First-principles data

Q: What does PBEsol give for Cu self-diffusion along the Σ19 (331)[1-10] symmetric tilt grain boundary in fcc Cu (remark: the same calculation in r2SCAN missed its lab check)?
A: The E$_{vf}$ of Cu is 0.90 eV and the Cu self-interstitial formation energy is 0.81 eV.

Q: What does r2SCAN give for Cu self-diffusion along the coincidence interface of Cu(111) with Mo(110) (commensurate 10:8 supercell, rotated 5.3°, with Mo strained 0.3%/-1.7%) (remark: this method missed its lab check; an idealized interface)?
A: The E$_{vf}$ of Cu is 0.99 eV and the Cu self-interstitial formation energy is 2.62 eV.